Simulation summary

Compound	Space group	System	Method	Workfunction [eV]
orthorhombic CsAu$_{4}$	Fmmm	(112) surface plane	r²SCAN+rVV10	3.86
rhombohedral TiV$_{2}$N$_{3}$	R$\bar{3}$m	(01$\bar{1}$2) surface plane	r²SCAN	3.52
orthorhombic Lu$_{3}$As$_{2}$Se	Immm	(103) surface plane	r²SCAN	2.97
orthorhombic BaCu$_{4}$Te$_{2}$	Cmmm	(151) surface plane	GGA-PBEsol	3.66
CrTaN2	P63/mmc	(10-14) surface	GGA-PBEsol	3.99
WRe	P4/nmm	(102) surface	r²SCAN	4.98
orthorhombic Ta$_{2}$WRe	Cmmm	(111) surface plane	r²SCAN	4.49
Sc2ReAl	Fm-3m	(110) surface	r²SCAN	3.79